Calculated properties

[r²SCAN] orthorhombic VTaIn6O8 (No. 25): hole mass (harmonic mean over directions) = 0.512 m_e
[r²SCAN] H2Cd2O3, neutral H vacancy in a sheet, 28-atom cell: net spin moment of the cell = 1 μB, largest spin moment on one atom = 0.455 μB
[PET-OMat-S (machine-learned potential)] orthorhombic In2CrSe4 (No. 74): bulk modulus = 47 GPa
[GGA-PBEsol] cubic ReRa2AgO6 (No. 225): energy of formation = -1.99 eV/atom
[DFT-LDA] Pd4Au3, (001) film, about 10 Å thick ({110} on the underlying cubic axes): work function = 5.17 eV
[r²SCAN] tetragonal SnTa8 (No. 139), (100) surface plane, 19.6 Å thick film: density of states within about 0.2 eV of the Fermi level = 0.969 states/eV per atom
[r²SCAN] orthorhombic Zr3Cd (No. 69): volume = 22.1 Å³/atom
[DFT-LDA] InGa2NAs2 (Imm2): energy of formation = -0.16 eV/atom
[GGA-PBEsol] MnFe2Al3 (P4/mmm) (remark: without LO-TO splitting): top optical phonon = 354 cm-1
[HSE] Ba3Pd7In2, (100) film, about 14 Å thick (on the ordered crystal's own axes) (remark: doubtful: a label or description may not fit the structure that was computed): density of states within about 0.2 eV of the Fermi level = 0.397 states/eV per atom
[vdW-DF-cx] triclinic Bi4Sb2S2Te7 (No. 1), Ge replacing Bi (site 3 of 4), sublattice concentration 1/8: calculated widest gap near the Fermi level = 0.297 eV, calculated gap between filled and empty levels = 0.000 eV
[HSE] monoclinic Cu3Pd2 (No. 12): density of states within about 0.4 eV of the Fermi level = 0.215 states/eV per atom
[GGA-PBEsol] orthorhombic AlCa2Si (No. 38) (remark: without LO-TO splitting): top optical phonon = 349 cm-1
[DFT-LDA] orthorhombic HgAgSI (No. 19): calculated widest gap near the Fermi level = 1.218 eV, calculated gap between filled and empty levels = 1.218 eV
[r²SCAN] hexagonal IrMn5 (No. 189), (10-10) surface plane, 3.8 Å thick film (remark: doubtful): net moment = 2.04 μB/atom
[HSE] monoclinic Al2InBP4 (No. 5): calculated widest gap near the Fermi level = 1.230 eV, calculated gap between filled and empty levels = 1.230 eV
[PET-MAD-S 1.6 (machine-learned potential)] Zr2TiN2 (C2/m): shear modulus (Hill average) = 117.0 GPa, Young's modulus (Hill average) = 289.2 GPa, Poisson's ratio (Hill average) = 0.236, longitudinal speed of sound in a polycrystal = 7.308 km/s, transverse speed of sound in a polycrystal = 4.298 km/s, elastic Debye temperature = 595.0 K
[HSE] beta-zirconium monosilicide (No. 63), Co replacing Si, sublattice concentration 1/12: density of states within about 0.4 eV of the Fermi level = 0.352 states/eV per atom
[r²SCAN] rhombohedral IrSr6Ba8 (No. 148), neutral vacant Sr site, 30-atom cell, chemical potentials of the pure elements: defect formation energy = 0.98 eV
[r²SCAN] monoclinic InBi2S4Cl (No. 12), (010) surface plane, 5.8 Å thick film: electron affinity = 4.24 eV
[HISS] ZrBrCl, neutral vacant Zr site in a sheet, 36-atom simulation cell (remark: doubtful: a hybrid seldom loses a moment, so this one has probably kept a false state from its start): calculated widest gap near the Fermi level = 1.247 eV, calculated gap between filled and empty levels = 1.247 eV, net spin moment of the cell = 0.000 μB, largest spin moment on one atom = 0.385 μB
[HSE] Rh3Mg2Ga (P4/mmm): density of states within about 0.4 eV of the Fermi level = 0.288 states/eV per atom
[DFT-LDA] TaMo6 (R-3m), (10-11) surface, 7.6 Å film: calculated band gap = 0.00 eV
[r2SCAN+rVV10] YFBr2, neutral Br vacancy in a sheet, 36-atom cell: net spin moment of the cell = 1 μB, largest spin moment on one atom = 0.176 μB
[r2SCAN+D3(BJ)] trigonal NbHfTe4 (No. 164), neutral antisite Hf on the Nb sublattice, 24-atom cell, chemical potentials of the pure elements: defect formation energy = -1.33 eV
[GGA-PBEsol] MgY3Co8 (R3m), neutral Y vacancy (next to 12 Co and 4 Y), 36-atom cell, from the pure elements: defect formation energy = 1.82 eV
[HSE] trigonal PtNiAl3 (No. 156): density of states within about 0.4 eV of the Fermi level = 0.186 states/eV per atom, energy of mixing from Al3Ni2 and Al3Pt2 in the P-3m1 structure = 10.88 meV/atom
[PET-OMat-S (machine-learned potential)] Pb2CdS3 (P-3m1), neutral Pb vacancy, 24-atom cell, from the pure elements: defect formation energy = 2.18 eV
[GGA-PBEsol] rhombohedral Sc2SbS (No. 160), neutral vacant Sc site (site 2 of 2), 28-atom simulation cell: density of states within about 0.4 eV of the Fermi level = 0.649 states/eV per atom
[HSE] orthorhombic ordered Mg0.4Zn0.6S (No. 44), (100) surface plane, 3.9 Å thick film: ionization energy = 7.09 eV
[GGA-PBEsol] rhombohedral AuCaBa2 (No. 160), (11-20) surface plane, 8.9 Å thick film: work function = 2.42 eV
[GAM] hexagonal ZnIrLa (No. 187) (remark: doubtful: it relaxed to a cell whose proportions differ from the given one's by over 8%): volume = 22.7 Å³/atom